Computed values

PBE0-D3(BJ)//ωB97X-D3(BJ) predicts that the gas-phase dissociation B(CH2SiMe3)Cl2 → B(CH2SiMe3)Cl + Cl (remark: not checked against measurements) has a bond dissociation energy at 0 K of 5.15 eV.
PBE0-D3(BJ)//ωB97X-D3(BJ) gives the gas-phase dissociation SnH3 → SnH2 + H (remark: not checked against measurements) a bond dissociation energy at 0 K of 2.03 eV.
B2GP-PLYP-D3(BJ)//ωB97X-D3(BJ) predicts that the gas-phase dissociation Sb(vinyl)Cl2 → Sb(vinyl)Cl + Cl (remark: not checked against measurements) has a bond dissociation energy at 0 K of 3.33 eV.
B2GP-PLYP-D3(BJ)//ωB97X-D3(BJ) gives the gas-phase dissociation MoCl(NMe2) → MoCl + NMe2 (remark: not checked against measurements) a bond dissociation energy at 0 K of 3.15 eV.